DFT results

## ZnTe (F-43m), gap: G0W0, wavelength: 193, period: 100, width: 30, height: 150
r2SCAN+rVV10 with the gap of G0W0 from r2SCAN, with independent particles results
n_film(193 nm): 1.86
Im(ñ) of the film at 193 nm: 2.49

## B2 CoAl (Pm-3m), gap: HSE06, wavelength: 193, period: 100, width: 30, height: 150
r2SCAN, with independent particles results
n_film(193 nm): 2.47
Im(ñ) of the film at 193 nm: 2.01

## VCs₂Cl₆ (Fm3̄m), gap: own, wavelength: 193, period: 100, width: 30, height: 150
r2SCAN, with independent particles results
n_film(193 nm): 1.36
Im(ñ) of the film at 193 nm: 0.67

## Ag₂BaAs₂ (I4/mmm), gap: HSE06, wavelength: 193, period: 100, width: 30, height: 150
PBEsol, with independent particles results
n_film(193 nm): 1.42
Im(ñ) of the film at 193 nm: 1.80

## alpha-MoMnO₄ (C2/m), gap: HSE06, wavelength: 193, period: 100, width: 30, height: 150
r2SCAN+U with the gap of HSE06, with independent particles results
n_film(193 nm): 2.21
Im(ñ) of the film at 193 nm: 1.32

## Pd₇Sc₃Si₄ (C2/m), gap: HSE06, wavelength: 193, period: 100, width: 30, height: 150
r2SCAN, with independent particles results
n_film(193 nm): 1.70
Im(ñ) of the film at 193 nm: 1.71

## BiHgSb (Cm), gap: HSE06, wavelength: 193, period: 100, width: 30, height: 150
PBEsol, with independent particles results
n_film(193 nm): 0.90
Im(ñ) of the film at 193 nm: 1.77

## Pd₂BiO₄ (P1̄), gap: HSE06, wavelength: 193, period: 100, width: 30, height: 150
r2SCAN, with independent particles results
n_film(193 nm): 1.71
Im(ñ) of the film at 193 nm: 1.88

## CuFe₂P₃O₁₂ (P1̄), gap: HSE06, wavelength: 193, period: 100, width: 30, height: 150
r2SCAN+U with the gap of HSE06, with independent particles results
n_film(193 nm): 1.47
Im(ñ) of the film at 193 nm: 0.30

## stannite-type GaZn₂CuSe₄, gap: HSE06, wavelength: 193, period: 100, width: 30, height: 250
r2SCAN with the gap of HSE06, with independent particles results
n_film(193 nm): 2.93
Im(ñ) of the film at 193 nm: 1.59

## Ho6TaO12 (R-3), gap: own, wavelength: 193, period: 100, width: 30, height: 150
r2SCAN with the gap of VASP's r2SCAN, with independent particles results
n_film(193 nm): 2.34
Im(ñ) of the film at 193 nm: 0.59

## Bi₂La₃Se (P3̄m1), gap: HSE06, wavelength: 193, period: 100, width: 30, height: 150
PBEsol, with independent particles results
n_film(193 nm): 1.32
Im(ñ) of the film at 193 nm: 2.31

## Ni₂CoMg₄C₅ (P1̄), gap: own, wavelength: 193, period: 100, width: 30, height: 150
r2SCAN+rVV10, with independent particles results
n_film(193 nm): 1.78
Im(ñ) of the film at 193 nm: 1.28

## Fe9Co2 (C2/m), gap: HSE06, wavelength: 193, period: 100, width: 30, height: 150
r2SCAN, with independent particles results
n_film(193 nm): 0.84
Im(ñ) of the film at 193 nm: 1.62

## Ca3FeRhO6 (R-3c), gap: G0W0, wavelength: 193, period: 100, width: 30, height: 150
r2SCAN with the gap of VASP's G0W0 from r2SCAN, with independent particles results
n_film(193 nm): 2.88
Im(ñ) of the film at 193 nm: 0.98

## brannerite-type V₂CuO₆ (C2/m), gap: HSE06, wavelength: 193, period: 100, width: 30, height: 200
r2SCAN with the gap of HSE06, with independent particles results
n_film(193 nm): 2.38
Im(ñ) of the film at 193 nm: 1.52